Calculated properties

gas-phase electron-impact dissociative ionization SiH2(NH2)2 + e⁻ → H⁺ + SiH(NH2)2 + 2e⁻ by B2GP-PLYP-D3(BJ)//ωB97X-D3(BJ) (remark: not checked against measurements) -> thermodynamic threshold energy at 0 K 17.45 eV
amorphous SiO2 with 4.1×10¹⁴ OH/cm², reaction O-[C4H12NSi]* + Ta(NMe2)5 → O-Ta(NMe2)4* + [C4H12NSi]NMe2 (Ta(NMe2)5 = pentakis(dimethylamido)tantalum) at a full inhibitor layer of bis(dimethylamino)dimethylsilane (bound by SiMe2(NMe2)2 + H* → SiC4H12N* + C2H7N; 2.1 per nm²), 1.45 nm² periodic slab, gas held at 10 Pa by transition-state theory on rev-vdW-DF2//r2SCAN+rVV10 (remark: not checked against measurements; a higher saddle may lie on the way; an unconfirmed saddle; one patch of a glass that a learned potential made; the slab has a lower form; with estimated vibrations) -> log k (base 10, k in s⁻¹) for the surface reaction from the adsorbed state at 250 °C -23.8
gas-phase reaction SiCl3(OiPr) → SiCl3(OH) + propene by ωB97M(2)//PBE0-D3(BJ) (remark: not checked against measurements) -> enthalpy change of the reaction at 298 K 71.8 kJ mol⁻¹
baddeleyite-type HfO2, complex of a C substitutional on O and a Si substitutional on Hf, minimum-energy configuration at every charge state by DFT (r2SCAN) (remark: the supercell may bias an open shell's anisotropy; not checked against measurements) -> lowest eigenvalue of the elastic dipole tensor in charge state +3, with the Fermi level at the VBM (positive for lattice expansion) -4.6 eV, intermediate principal value of the force dipole tensor (elastic dipole, positive for dilation of the crystal) in the +3 charge state, EF at the valence band top 0.9 eV, largest eigenvalue of the defect force-dipole tensor at charge +3, with the Fermi level at the valence band edge (positive when the defect expands the lattice) 8.0 eV
gaseous Co(NH2)(CO)2 by PW6B95-D3(BJ)//ωB97X-D3(BJ) (remark: the singlet is spin-contaminated, so the true gap may be twice this; a ground state's spin is unsure) -> singlet–triplet energy difference (singlet minus triplet) 17.5 kJ mol⁻¹
electron-attachment-induced fragmentation of vapor-phase ScI2 into ScI⁻ and neutral I by B2GP-PLYP-D3(BJ)//ωB97X-D3(BJ) (remark: not checked against measurements) -> thermodynamic threshold energy at 0 K 2.43 eV
elementary step C2H6* + * → C2H5* + H* on Al3Ti(110) with Al termination by harmonic transition-state theory on r2SCAN+rVV10//rev-vdW-DF2 (remark: the same calculation in rev-vdW-DF2 missed its lab check on barriers) -> decadic logarithm of the forward rate coefficient in s⁻¹ at 200 °C -4.3, decadic logarithm of the forward rate coefficient in s⁻¹ at 300 °C -1.6, decadic logarithm of the forward rate coefficient in s⁻¹ at 400 °C 0.3, log10 of the site-normalized backward rate constant in s⁻¹ at unit coverages, 300 °C 4.0, base-10 logarithm of the reactive sticking coefficient at 300 °C -13.8
amorphous phase of In-Ga-Zn-O with 2:1:2 cation stoichiometry, In atom (neighbours O at 2.04, 2.12, 2.13, 2.20 and 2.31 Å; nearest metal Zn at 3.18 Å; 4.33 Å from the defect) at interstitial H (charge 0; as H on metal; nearest metals Zn at 1.7 Å, Zn at 2.0 Å, In at 3.1 Å, Ga at 3.1 Å and Zn at 3.3 Å) by LAK on r2SCAN geometries (remark: a learned potential made the glass; the structure isn't a minimum in HSE06; this form is never the stable one in HSE06) -> s-orbital spin population in the atom's PAW sphere -0.002 electrons, l = 1 projected spin population in the atom's PAW augmentation sphere 0.000 electrons, d spin density integrated over the atom's PAW sphere 0.002 electrons
reaction Cu(P(CH3)3)Cp(g) → Cu(s) + P(CH3)3(g) + 5/2 C2H2(g) by ωB97M(2) with measured sublimation enthalpies (remark: the same calculation in ωB97M-V missed its lab check) -> ΔrH(298 K) 4.96 eV
gas-phase reaction LaCl3(AsH3) → LaCl3 + AsH3 by PBE0-D3(BJ) -> d(La-As) to the leaving ligand in the reactant 3.171 angstrom, total Wiberg-Mayer bond index to the leaving ligand 0.43, reciprocal of the compliance constant of the bond that breaks 37 N/m, Bader charge of the leaving ligand in the reactant 0.10 e, bond snapping energy (electronic, unrelaxed fragments) 68 kJ mol⁻¹
the reaction BHOCH(CH2N(CH3)2)(CH3)* → dmap* + BH* on Ni(111), dmap: 1-dimethylamino-2-propoxide by optB88-vdW//rev-vdW-DF2 (remark: not checked against measurements) -> ΔE_rxn (species adsorbed separately) 0.55 eV
amorphous phase of In-Ga-Zn-O with 1:1:4 cation stoichiometry, Ga atom (bonded to 4 O; 2.66 Å from the defect) at interstitial H (charge -1; as a hydroxyl; nearest metals Zn at 2.4 Å, Zn at 2.6 Å, Zn at 2.6 Å, Ga at 2.7 Å and In at 2.7 Å) by HSE06 on r2SCAN geometries (remark: such values missed their lab check; a learned potential made the glass; the structure isn't a minimum in HSE06; it may ionize in a larger cell; metals trap two of the electrons, and in HSE06 such forms are almost never as stable as charge +1; the sign means little, as η is near 1) -> C_Q (e²qQ/h) of ⁷¹Ga -11.4 MHz